Relaxed structures from a DFT study of S on Sb's site at the Al core of the 30° Shockley partial in AlSb (F-43m)

They can include metastable forms and reference structures, such as a clean host or a free molecule. Learned potentials proposed many of the starting structures, and made any amorphous part.

The defect in the dipole's cell (Al288SSb287, charge +1), relaxed in r2SCAN:
576
Lattice="23.3494 -21.4254 1.0394 22.1577 21.4254 -0.9375 0 0 17.4789" pbc="T T T"
Sb 13.611 10.251 -0.404
Al 16.153 11.133 -0.266
Al 31.294 11.136 -0.328
Sb 18.731 6.686 -0.213
Sb 26.311 6.668 -0.177
Al 21.261 7.564 -0.177
Al 28.821 7.558 -0.235
Sb 21.23 10.238 -0.192
Sb 28.79 10.227 -0.239
Al 23.754 11.123 -0.186
Sb 16.182 13.818 -0.239
Al 18.723 14.698 -0.16
Al 26.273 14.688 -0.179
Al 18.805 4.014 -0.141
Al 26.394 3.997 -0.117
Sb 23.755 13.799 -0.147
Sb 18.788 17.376 -0.068
Sb 26.297 17.363 -0.096
Al 24.003 0.433 0.037
Al 16.576 0.459 0.046
Al 21.328 18.282 -0.039
Sb 14.12 -0.487 0.136
Al 14.143 -3.168 0.299
Al 29.277 -3.119 0.251
Sb 34.454 -3.908 0.402
Al 11.686 -6.866 0.501
Al 34.443 -6.617 0.52
Sb 11.713 -4.237 0.509
Sb 9.138 -7.635 0.643
Al 6.643 -3.154 0.773
Al 36.988 -3.031 0.903
Sb 6.693 -0.46 0.933
Al 4.244 0.484 1.045
Sb 44.892 -0.462 1.166
Al 42.394 0.448 1.231
Sb 4.601 3.141 1.321
Sb 37.155 -0.333 1.351
Al 7.172 4.01 1.394
Sb 7.235 6.69 1.494
Al 37.425 4.042 1.635
Sb 37.568 6.704 1.661
Al 9.788 7.548 1.7
Sb 12.44 3.074 1.825
Al 32.577 7.632 1.806
Sb 32.57 10.286 1.836
Al 12.344 11.171 1.757
S 35.076 3.315 1.853
Sb 14.911 6.683 1.866
Sb 30.092 6.683 1.941
Sb 17.429 10.249 1.932
Sb 10.436 -0.67 1.997
Al 14.97 4.006 1.951
Al 30.153 4.011 2.008
Sb 22.528 6.672 2.017
Al 17.448 7.571 1.958
Al 25.047 7.558 2.008
Sb 25.013 10.23 1.996
Al 19.963 11.13 1.991
Al 27.529 11.115 1.954
Sb 19.978 13.808 2.028
Sb 27.521 13.785 1.988
Al 22.506 14.698 2.049
Sb 32.798 -0.393 2.102
Sb 20.082 3.116 2.067
Sb 27.657 3.104 2.073
Al 22.606 4 2.081
Sb 22.557 17.375 2.141
Al 25.082 18.28 2.117
Sb 25.303 -0.462 2.217
Al 20.242 0.448 2.243
Al 27.812 0.432 2.177
Sb 17.734 -0.448 2.291
Al 12.821 0.448 2.253
Sb 20.383 -18.298 2.4
Al 22.909 -17.387 2.36
Sb 22.988 -14.713 2.442
Al 22.987 -6.695 2.448
Sb 22.929 -4.02 2.374
Al 17.88 -3.12 2.403
Al 25.451 -3.133 2.378
Al 17.948 -13.84 2.508
Al 25.519 -13.82 2.452
Sb 17.958 -11.162 2.535
Sb 25.549 -11.141 2.482
Al 20.48 -10.263 2.484
Al 28.083 -10.252 2.529
Sb 20.465 -7.587 2.466
Sb 28.083 -7.57 2.498
Sb 15.379 -4.029 2.499
Sb 30.591 -3.98 2.478
Al 33.125 -3.044 2.526
Al 15.423 -6.703 2.551
Al 30.619 -6.669 2.578
Al 10.399 -3.284 2.62
Al 35.071 0.899 2.602
Sb 33.165 -11.179 2.687
Al 12.937 -10.281 2.678
Sb 12.923 -7.621 2.712
Sb 35.716 -7.554 2.734
Al 7.874 -6.76 2.843
Sb 7.886 -4.096 2.906
Al 38.261 -6.685 2.967
Al 8.159 0.456 3.002
Sb 38.313 -3.995 3.051
Al 40.882 -3.141 3.162
Sb 3.073 -0.462 3.238
Al 0.58 0.457 3.301
Sb 41.136 -0.47 3.392
Al 38.638 0.393 3.496
Sb 8.497 3.082 3.563
Sb 38.714 3.097 3.741
Al 11.076 3.911 3.942
Al 33.924 4.131 3.936
Sb 11.073 6.616 3.915
Al 36.371 7.624 3.872
Sb 33.853 6.772 3.953
Al 13.609 7.554 4.027
Sb 13.611 10.25 3.968
Al 31.309 11.137 4.043
Sb 31.469 3.097 4.139
Al 28.829 7.571 4.131
Sb 28.797 10.24 4.128
Al 16.149 11.144 4.103
Sb 16.168 13.832 4.129
Sb 16.259 3.115 4.178
Al 18.796 4.003 4.234
Sb 18.725 6.678 4.158
Sb 26.32 6.672 4.19
Al 21.256 7.561 4.195
Sb 21.231 10.237 4.177
Al 23.756 11.126 4.186
Sb 23.766 13.803 4.221
Al 18.712 14.701 4.214
Al 26.288 14.695 4.191
Al 31.52 0.403 4.306
Sb 23.884 3.108 4.276
Al 26.394 3.999 4.253
Sb 18.766 17.378 4.313
Sb 26.34 17.375 4.271
Al 21.303 18.281 4.337
Sb 21.541 -0.453 4.415
Sb 29.023 -0.462 4.402
Al 24.045 0.438 4.394
Al 16.41 0.451 4.444
Sb 24.151 -18.29 4.538
Al 19.09 -17.394 4.573
Al 26.692 -17.386 4.552
Sb 26.775 -14.71 4.64
Al 21.724 -13.823 4.632
Sb 24.26 -7.58 4.641
Sb 19.153 -4.018 4.584
Sb 26.736 -4.022 4.585
Al 21.664 -3.124 4.55
Al 29.262 -3.123 4.627
Sb 13.88 -0.468 4.563
Sb 19.199 -14.72 4.677
Al 29.317 -13.824 4.708
Sb 21.745 -11.147 4.666
Sb 29.358 -11.14 4.727
Al 16.723 -10.253 4.731
Al 24.273 -10.256 4.662
Sb 16.699 -7.585 4.719
Al 19.211 -6.69 4.652
Al 26.79 -6.696 4.668
Al 14.1 -3.138 4.674
Sb 14.215 -11.152 4.829
Al 31.899 -10.252 4.846
Sb 31.917 -7.554 4.786
Sb 34.487 -3.909 4.773
Al 11.626 -6.693 4.88
Al 34.451 -6.618 4.884
Sb 11.591 -3.997 4.893
Sb 9.132 -7.621 5.015
Al 6.709 -3.16 5.139
Sb 6.971 -0.476 5.243
Al 35.123 0.797 5.231
Al 37.06 -3.103 5.254
Al 4.44 0.452 5.376
Sb 44.804 -0.46 5.559
Al 42.304 0.449 5.637
Sb 37.399 -0.468 5.697
Sb 4.629 3.126 5.679
Al 7.189 4.001 5.744
Sb 7.244 6.684 5.851
Al 37.621 4.112 5.983
Sb 37.635 6.766 6.035
Sb 35.128 3.29 6.134
Al 9.792 7.547 6.062
Al 12.342 11.173 6.126
Sb 12.399 3.049 6.219
Sb 14.899 6.665 6.241
Al 32.595 7.587 6.192
Sb 32.579 10.252 6.201
Al 14.948 3.981 6.331
Al 30.189 4.013 6.333
Sb 30.096 6.681 6.303
Al 17.439 7.561 6.327
Sb 17.425 10.242 6.297
Al 27.53 11.108 6.326
Sb 32.975 -0.375 6.439
Sb 20.089 3.117 6.435
Sb 27.68 3.109 6.429
Sb 22.532 6.672 6.385
Al 25.052 7.556 6.376
Sb 25.013 10.227 6.366
Al 19.961 11.124 6.359
Sb 19.98 13.802 6.392
Sb 27.517 13.778 6.365
Al 22.508 14.696 6.413
Al 22.611 4 6.451
Sb 22.564 17.373 6.497
Al 25.088 18.285 6.471
Sb 17.764 -0.454 6.593
Sb 25.282 -0.459 6.607
Al 20.264 0.448 6.575
Al 27.782 0.437 6.579
Al 22.875 -17.389 6.721
Sb 22.931 -4.013 6.75
Sb 20.335 -18.294 6.751
Sb 22.975 -14.714 6.811
Al 25.507 -13.816 6.822
Sb 20.473 -7.569 6.842
Al 22.994 -6.686 6.821
Sb 15.382 -4.037 6.839
Sb 30.6 -3.98 6.84
Al 17.882 -3.125 6.757
Al 25.452 -3.129 6.752
Al 12.665 0.429 6.806
Al 17.985 -13.787 6.881
Sb 17.983 -11.121 6.911
Sb 25.545 -11.138 6.85
Al 28.081 -10.251 6.9
Al 20.5 -10.24 6.858
Sb 28.085 -7.569 6.867
Al 15.428 -6.71 6.905
Al 30.622 -6.668 6.945
Al 33.133 -3.033 6.878
Al 12.937 -10.291 7.015
Sb 12.926 -7.631 7.006
Sb 33.165 -11.18 7.054
Sb 35.711 -7.553 7.108
Al 7.87 -6.773 7.225
Al 10.373 -3.28 7.196
Sb 7.865 -4.112 7.315
Al 38.256 -6.695 7.355
Sb 38.302 -4.012 7.463
Al 40.862 -3.135 7.548
Sb 3.115 -0.455 7.529
Al 0.615 0.458 7.613
Al 7.998 0.482 7.559
Sb 10.368 -0.663 7.811
Sb 41.034 -0.456 7.815
Al 38.529 0.478 7.956
Sb 8.455 3.111 7.955
Sb 38.779 3.15 8.152
Al 36.37 7.632 8.241
Al 11.051 3.925 8.325
Sb 11.062 6.625 8.288
Sb 13.61 10.25 8.336
Al 33.86 4.086 8.378
Sb 33.861 6.746 8.366
Al 13.603 7.555 8.397
Al 31.306 11.114 8.405
Sb 16.283 3.116 8.545
Sb 31.401 3.135 8.539
Sb 18.733 6.688 8.527
Al 28.832 7.55 8.505
Sb 21.231 10.238 8.548
Sb 28.797 10.22 8.497
Al 16.152 11.131 8.473
Sb 16.181 13.814 8.499
Al 31.623 0.473 8.603
Sb 23.891 3.107 8.644
Al 18.809 4.015 8.602
Al 26.409 3.995 8.616
Sb 26.319 6.666 8.56
Al 21.264 7.564 8.564
Al 23.756 11.122 8.557
Sb 23.754 13.798 8.593
Al 18.721 14.697 8.58
Al 26.273 14.685 8.562
Sb 26.296 17.361 8.644
Sb 29.115 -0.45 8.738
Sb 18.788 17.374 8.672
Al 21.326 18.282 8.7
Sb 21.496 -0.449 8.796
Al 24.009 0.435 8.775
Al 16.576 0.459 8.786
Sb 24.149 -18.289 8.888
Al 26.693 -17.39 8.903
Al 21.652 -3.12 8.92
Sb 14.12 -0.487 8.875
Al 19.138 -17.389 8.98
Sb 26.776 -14.714 8.998
Al 21.73 -13.817 9.009
Sb 21.756 -11.141 9.037
Al 24.28 -10.251 9.034
Sb 24.268 -7.575 9.011
Al 19.2 -6.682 9.024
Al 26.797 -6.69 9.037
Sb 19.137 -4.009 8.956
Sb 26.747 -4.013 8.952
Al 14.144 -3.169 9.039
Al 29.276 -3.117 8.989
Sb 19.211 -14.711 9.051
Al 29.321 -13.838 9.07
Sb 29.357 -11.151 9.093
Al 16.713 -10.244 9.104
Sb 16.685 -7.574 9.094
Sb 34.464 -3.908 9.146
Sb 14.196 -11.128 9.202
Al 31.896 -10.259 9.214
Sb 31.911 -7.562 9.157
Al 11.687 -6.87 9.241
Sb 11.714 -4.24 9.248
Al 34.442 -6.615 9.257
Sb 9.144 -7.652 9.378
Al 6.643 -3.158 9.515
Al 37.022 -3.066 9.646
Sb 6.691 -0.463 9.673
Al 4.241 0.482 9.784
Sb 44.886 -0.462 9.902
Al 42.386 0.448 9.966
Sb 37.184 -0.403 10.106
Sb 4.59 3.141 10.058
Al 7.164 4.009 10.133
Sb 7.231 6.689 10.233
Al 37.576 4.089 10.372
Sb 37.625 6.748 10.404
Al 9.784 7.546 10.439
Al 12.341 11.17 10.496
Sb 12.44 3.073 10.564
Sb 35.072 3.27 10.582
Sb 14.911 6.684 10.605
Al 32.589 7.617 10.563
Sb 32.576 10.274 10.58
Sb 10.435 -0.672 10.737
Al 14.969 4.006 10.691
Sb 30.101 6.676 10.684
Al 17.448 7.571 10.698
Al 25.057 7.553 10.749
Sb 25.019 10.226 10.736
Sb 17.428 10.25 10.673
Al 19.963 11.13 10.731
Al 27.538 11.107 10.694
Sb 27.525 13.779 10.727
Sb 20.094 3.118 10.808
Sb 27.667 3.104 10.813
Al 22.622 3.999 10.824
Al 30.167 4.004 10.753
Sb 22.535 6.671 10.757
Sb 19.976 13.807 10.769
Al 22.504 14.698 10.788
Sb 32.749 -0.453 10.851
Al 27.821 0.432 10.913
Sb 22.555 17.374 10.88
Al 25.079 18.28 10.856
Sb 25.31 -0.459 10.954
Sb 17.737 -0.446 11.031
Al 12.82 0.447 10.992
Al 20.246 0.45 10.982
Sb 20.39 -18.298 11.138
Al 22.91 -17.391 11.099
Sb 22.933 -4.012 11.113
Al 17.883 -3.118 11.143
Al 25.454 -3.129 11.116
Sb 22.987 -14.715 11.182
Al 17.977 -13.796 11.249
Al 25.516 -13.824 11.191
Sb 25.545 -11.147 11.221
Al 20.498 -10.242 11.224
Sb 20.474 -7.571 11.205
Sb 28.072 -7.584 11.237
Al 22.995 -6.685 11.187
Sb 15.381 -4.027 11.239
Sb 30.567 -4.013 11.215
Sb 17.981 -11.128 11.275
Al 28.078 -10.262 11.268
Al 15.424 -6.701 11.291
Al 30.605 -6.691 11.317
Al 33.092 -3.08 11.264
Sb 33.162 -11.182 11.426
Al 12.94 -10.283 11.42
Al 10.4 -3.287 11.359
Al 35.054 0.726 11.368
Sb 12.925 -7.622 11.453
Sb 35.714 -7.557 11.474
Al 7.881 -6.775 11.582
Sb 7.889 -4.107 11.645
Al 38.263 -6.703 11.714
Al 8.158 0.454 11.741
Sb 38.323 -4.024 11.802
Al 40.885 -3.146 11.905
Sb 3.07 -0.462 11.977
Al 0.576 0.457 12.038
Sb 41.145 -0.475 12.135
Al 38.652 0.398 12.237
Sb 8.494 3.082 12.3
Sb 38.797 3.099 12.501
Al 36.37 7.617 12.606
Al 11.074 3.91 12.681
Sb 11.072 6.615 12.654
Sb 13.61 10.25 12.708
Al 33.871 4.165 12.809
Sb 33.84 6.803 12.752
Al 13.607 7.553 12.766
Al 16.148 11.141 12.848
Al 31.318 11.121 12.792
Sb 16.261 3.115 12.916
Sb 31.434 3.096 12.927
Sb 18.727 6.678 12.897
Sb 26.329 6.668 12.934
Al 21.258 7.56 12.933
Al 28.841 7.563 12.875
Sb 21.232 10.236 12.916
Sb 28.803 10.233 12.872
Al 23.758 11.124 12.923
Sb 16.168 13.828 12.88
Al 26.289 14.693 12.927
Sb 23.902 3.11 13.022
Al 18.799 4.003 12.972
Al 26.42 3.996 13.005
Sb 23.767 13.802 12.959
Al 18.711 14.699 12.957
Sb 26.341 17.374 13.008
Sb 29.019 -0.468 13.145
Al 24.051 0.439 13.133
Al 31.516 0.399 13.058
Sb 18.766 17.376 13.057
Al 21.303 18.281 13.078
Sb 21.545 -0.45 13.155
Al 16.411 0.451 13.183
Sb 24.144 -18.29 13.285
Al 19.139 -17.396 13.342
Al 26.686 -17.388 13.295
Sb 19.155 -4.015 13.324
Sb 26.73 -4.026 13.325
Al 21.667 -3.121 13.29
Sb 13.881 -0.469 13.302
Sb 19.212 -14.717 13.415
Sb 26.773 -14.712 13.381
Al 21.731 -13.82 13.375
Al 29.314 -13.827 13.448
Sb 21.75 -11.143 13.406
Al 24.275 -10.255 13.403
Sb 24.259 -7.58 13.381
Al 19.214 -6.686 13.392
Al 26.788 -6.7 13.408
Al 14.1 -3.138 13.414
Al 29.254 -3.13 13.363
Sb 29.355 -11.144 13.467
Al 16.724 -10.248 13.47
Sb 16.701 -7.581 13.46
Sb 31.914 -7.561 13.526
Sb 34.482 -3.912 13.51
Sb 14.218 -11.156 13.571
Al 31.897 -10.256 13.586
Al 11.627 -6.696 13.62
Al 34.448 -6.618 13.623
Sb 11.592 -3.999 13.633
Sb 9.137 -7.633 13.758
Al 6.71 -3.163 13.874
Al 37.063 -3.109 13.991
Sb 6.97 -0.478 13.981
Al 35.113 0.713 13.988
Al 4.44 0.452 14.114
Sb 44.811 -0.461 14.301
Sb 37.427 -0.482 14.445
Al 42.314 0.451 14.375
Sb 4.63 3.125 14.419
Al 7.189 4.001 14.483
Sb 7.245 6.684 14.591
Al 37.602 4.087 14.7
Sb 37.631 6.746 14.769
Al 9.792 7.547 14.802
Al 12.342 11.174 14.867
Sb 12.399 3.048 14.956
Sb 35.128 3.21 14.968
Sb 14.899 6.665 14.979
Al 32.594 7.59 14.97
Sb 17.426 10.24 15.039
Sb 32.579 10.255 14.974
Al 14.947 3.981 15.068
Al 30.209 4.009 15.114
Sb 22.532 6.671 15.123
Sb 30.097 6.678 15.06
Al 17.439 7.56 15.066
Al 25.052 7.555 15.113
Sb 25.013 10.227 15.104
Al 19.962 11.124 15.098
Al 27.53 11.109 15.064
Sb 19.981 13.801 15.133
Sb 27.516 13.778 15.103
Sb 32.953 -0.404 15.199
Sb 20.09 3.116 15.173
Sb 27.695 3.108 15.203
Al 22.612 3.999 15.189
Al 22.509 14.696 15.151
Sb 22.566 17.373 15.237
Al 25.09 18.284 15.21
Sb 17.764 -0.454 15.332
Al 20.265 0.447 15.313
Al 27.78 0.434 15.319
Sb 25.28 -0.46 15.35
Sb 20.347 -18.294 15.531
Al 22.883 -17.39 15.483
Sb 22.93 -4.014 15.491
Al 17.883 -3.126 15.497
Al 25.451 -3.13 15.492
Al 12.666 0.43 15.544
Sb 22.977 -14.714 15.555
Al 17.98 -13.796 15.612
Al 25.508 -13.817 15.565
Sb 17.98 -11.128 15.648
Sb 25.544 -11.14 15.592
Al 28.079 -10.255 15.641
Al 20.497 -10.244 15.596
Sb 20.471 -7.572 15.582
Sb 28.08 -7.575 15.607
Al 15.428 -6.71 15.645
Al 22.992 -6.688 15.561
Sb 15.382 -4.037 15.58
Sb 30.585 -3.995 15.577
Al 33.113 -3.053 15.614
Sb 12.926 -7.631 15.748
Al 30.615 -6.678 15.683
Sb 33.166 -11.18 15.795
Al 12.936 -10.291 15.752
Sb 35.71 -7.552 15.848
Al 10.373 -3.28 15.935
Al 7.869 -6.771 15.961
Al 38.253 -6.687 16.103
Sb 7.864 -4.11 16.052
Sb 38.294 -3.998 16.214
Al 40.859 -3.134 16.29
Sb 3.119 -0.455 16.269
Al 7.998 0.483 16.296
Al 0.62 0.458 16.355
Sb 10.368 -0.662 16.549
Sb 41.054 -0.456 16.56
Al 38.553 0.471 16.682
Sb 8.458 3.112 16.693
Sb 38.715 3.145 16.911
Sb 11.064 6.626 17.027
Al 36.368 7.632 16.963
Al 11.053 3.926 17.063
Sb 33.882 6.694 17.141
Al 13.604 7.555 17.136
Al 33.958 4.024 17.248
Al 31.609 0.456 17.344
Sb 16.28 3.115 17.282
Sb 31.467 3.124 17.333
Sb 23.881 3.105 17.387
Sb 21.492 -0.453 17.536
Sb 29.104 -0.453 17.484
Sb 24.162 -18.29 17.64
Al 26.703 -17.389 17.648
Al 19.102 -17.387 17.744
Sb 26.78 -14.713 17.74
Al 21.726 -13.821 17.75
Sb 19.135 -4.014 17.696
Sb 26.747 -4.014 17.694
Al 21.649 -3.124 17.661
Sb 19.201 -14.715 17.789
Al 29.324 -13.836 17.811
Sb 21.75 -11.145 17.777
Sb 29.359 -11.149 17.834
Al 16.711 -10.252 17.841
Al 24.276 -10.253 17.775
Sb 16.682 -7.581 17.834
Sb 24.266 -7.578 17.751
Al 19.197 -6.688 17.764
Al 26.796 -6.69 17.777
Sb 14.193 -11.13 17.941
Sb 31.911 -7.558 17.897
Al 31.898 -10.256 17.955
